Calculated properties

HSE06@PBE predicts that rutile germania in P4₂/mnm (ε = +1.5% along [001], all other strain components zero) has a calculated direct gap E_g,dir of 3.125 eV. In the lab, unstrained GeO2 (rutile, P42/mnm) shows a band gap of 4.6 eV.
HSE06@PBE gives AgF₂K in P3̄m1 a calculated band gap E_g of 3.69 eV.